We ran TASK on N replacing O near the interface of an amorphous SiO₂ layer on amorphous InGaZnO₄ (6.5 Å into the amorphous InGaZnO4 from interface 1) (remark: one site in one model; a metastable level in HSE06; the glass itself may hold the carrier; includes a wider rearrangement of the stack; its depth differs with its charge; the same calculation in HSE06 missed its lab check) and found that its thermodynamic charge-state transition energy (+2/+1) measured from the valence band top of amorphous InGaZnO₄ is 1.54 eV and its thermodynamic charge-state transition energy (+1/0) measured from the valence band top of amorphous InGaZnO₄ is 0.87 eV.